DFT results

According to DFT-HSE06, niobium tetratelluride in P4/mcc (+2.25% [001] uniaxial strain) has a theoretical band gap of 0.00 eV. As measured, unstrained NbTe4 (P4/mcc) has a band gap of 0 eV (metallic, no gap).
According to DFT-PBEsol, MgCaO4 in P-1 (P-1 configuration, 58% heteroatomic pairs) has a formation energy of -1.89 eV per atom.
At the MACE-MPA-0 (machine-learned potential) level, Mn4Pd4Ni in I4/mmm shows a shear modulus (Hill average) of 49.80 GPa, a Young's modulus (Hill average) of 129.3 GPa, an elastic constant C11 of 193.2 GPa, an elastic constant C12 of 53.70 GPa, an elastic constant C13 of 81.02 GPa and an elastic constant C33 of 144.0 GPa.
According to AM05, LaLiSe2 in R-3m has an electron effective mass of 0.46 electron masses.